Compound, System, Theory, Remark, Result
amorphous InGaZnO₄ with 6.9 OH groups/nm², "C atom (in C6H16N2Zr; bonded to 3 H and C; one of 2 alike) of the adsorbed product of the step O-H* + O-Zr(NEtMe)3* → (O)2Zr(NEtMe)2* + HNEtMe (earlier: Zr(NEtMe)4 binds at O-H and loses NEtMe as HNEtMe), at a coverage of 0.86/nm²", HSE06 ΔSCF on r2SCAN+rVV10 geometries, "not checked against measurements; one small patch, and a learned potential made the glass; the surface is metastable, as it has a lower form; the product may have lower forms", C 1s BE shift relative to C bonded to 3 H and C in isolated gas-phase TEMAZ -0.88 eV
pristine Pd(111), "C atom (in C2H5Al; bonded to 3 H and C) of reacted AlEt3 (split into C2H5Al (on Pd) and 2 × C2H5 (on Pd)), at a coverage of 0.95/nm²", r2SCAN ΔSCF on r2SCAN+rVV10 geometries, "not checked against measurements; other products may be lower; a charge-transfer final state, so the main line may lie higher", "core-level C 1s binding-energy shift (relative to C bonded to 3 H and C in gaseous AlEt3, after adding the adsorbate-free surface's work function) -0.54 eV; final-state (screening) part of the C 1s shift (relative to C bonded to 3 H and C in gaseous AlEt3, after adding the adsorbate-free surface's work function) -1.66 eV"
SiO₂ on the basal planes of 4H-SiC, C atom (bonded to 1 Cl at 1.77 Å and 3 Si at 1.87 to 1.88 Å; bonded to the added Cl; 1.0 Å into the 4H-SiC from the interface at the C face (000-1) of 4H-SiC) at a C dangling bond (backed by three Si) with added Cl (charge 0; 0.1 Å into the 4H-SiC from the interface at the C face (000-1) of 4H-SiC) in a stack, r2SCAN ΔSCF on HSE06 geometries, atoms' shifts narrowly missed their lab check; one small model of the interface, ΔBE(C 1s) vs. the interior average of defect-free 4H-SiC 1.45 eV
bare Al(111), "C atom (in C6H18N3Sn; bonded to 3 H and N; one of 6 alike) of reacted Sn(NMe2)4 (split into C6H18N3Sn (on Al) and C2H6N (on Al)), coverage 0.91 per nm²", r2SCAN ΔSCF on r2SCAN+rVV10 geometries, not checked against measurements; other products may be lower, "vacuum-referenced C 1s binding-energy shift (using the adsorbate-free surface work function) relative to C bonded to 3 H and N in gaseous Sn(NMe2)4 -1.46 eV; C 1s initial-state CLS (vs. C bonded to 3 H and N in gas-phase TDMASn, adsorbate-free surface work function added) 0.62 eV; final-state (screening) part of the C 1s shift (relative to C bonded to 3 H and N in gaseous Sn(NMe2)4, after adding the adsorbate-free surface's work function) -2.08 eV"
α-cristobalite SiO₂(101) with a surface OCH₃ density of 4.9 nm⁻², "C atom (in C2H6Al; bonded to 3 H and Al; one of 2 alike) of reacted AlMe3 (split into C2H6Al (on O) and C2H6 (with CH3 from the slab, with no bond to the surface)), at a coverage of 0.61/nm²", r2SCAN ΔSCF on r2SCAN+rVV10 geometries, not checked against measurements; other products may be lower, "C 1s photoelectron binding-energy shift ΔE_b, taking C bonded to 3 H and Al in gaseous (CH3)3Al as zero -1.84 eV; initial-state C 1s CLS (ref.: C bonded to 3 H and Al in gas-phase TMA, AlMe3) -1.04 eV; screening contribution to the C 1s CLS relative to gas-phase trimethylaluminum (C bonded to 3 H and Al) -0.80 eV"
hydroxylated (1̄11) surface of monoclinic HfO₂ with 2.3 terminal and 2.3 bridging OH groups per nm², "C atom (in C3H7AlO; bonded to 3 H and C; one of 2 alike) of the adsorbed product of the step O-H* + O-AlMe(OiPr)* → (O)2Al(OiPr)* + CH4 (earlier: AlMe2(OiPr) monomer binds at O-H and loses Me as CH4), at a coverage of 0.76/nm²", r2SCAN ΔSCF on r2SCAN+rVV10 geometries, not checked against measurements; the product may have lower forms, C 1s ΔBE relative to C bound to 3 H and C in gas-phase DMAI -0.51 eV; initial-state part of the C 1s shift (relative to C bonded to 3 H and C in gaseous AlMe2(OiPr)) 0.53 eV; screening contribution to the C 1s CLS vs. C bonded to 3 H and C in gas-phase Me2AlOiPr -1.04 eV
clean β-Si₃N₄(0001) surface, "C atom (bonded to 2 H, N and C; C-N 1.46 Å, C-C 1.53 Å; one of 3 alike) of intact adsorbed Zr(NEtMe)4, at a coverage of 0.67/nm²", HSE06 ΔSCF on r2SCAN+rVV10 geometries, "not checked against measurements; the surface is metastable, as it has a lower form; partly dissociated, with a bond stretched by over 18%", "ΔBE C 1s vs. C bonded to 2 H, N and C in Zr(NEtMe)4(g) 0.56 eV"
pristine Rh(111), "C atom (bonded to 2 C, and to 2 Rh of the surface) of intact adsorbed dicobalt hexacarbonyl tert-butylacetylene, at a coverage of 1.01/nm²", PBEsol ΔSCF on r2SCAN+rVV10 geometries, "not checked against measurements; partly dissociated, with a bond stretched by over 18%; at best metastable, as a reacted form is lower", "core-level C 1s binding-energy shift (relative to C bonded to 2 C and 2 Co in gaseous CCTBA, after adding the adsorbate-free surface's work function) -1.39 eV"
bare monoclinic ZrO2(-111), "C atom (bonded to 3 H and N; C-N 1.45 Å) of intact adsorbed Ti(NMe2)4, coverage 0.75 per nm²", r2SCAN ΔSCF on r2SCAN+rVV10 geometries, not checked against measurements, "core-level C 1s binding-energy shift relative to C bonded to 3 H and N in gaseous Ti(NMe2)4, a mean over 8 such atoms -0.18 eV; initial-state part of the C 1s shift (relative to C bonded to 3 H and N in gaseous Ti(NMe2)4, a mean over 8 such atoms) 1.22 eV; final-state (screening) part of the C 1s shift (relative to C bonded to 3 H and N in gaseous Ti(NMe2)4, a mean over 8 such atoms) -1.40 eV"
amorphous Al₂O₃ with 7.2 OH groups/nm², "C atom (bonded to 3 H and C; one of 4 alike) of intact adsorbed Hf(OEt)4, at a coverage of 0.45/nm²", PBEsol ΔSCF on r2SCAN+rVV10 geometries, "not checked against measurements; one small patch, and a learned potential made the glass; the surface is metastable, as it has a lower form; a bond of the surface opens", core-level C 1s binding-energy shift (relative to C bonded to 3 H and C in gaseous Hf(OEt)4) -0.66 eV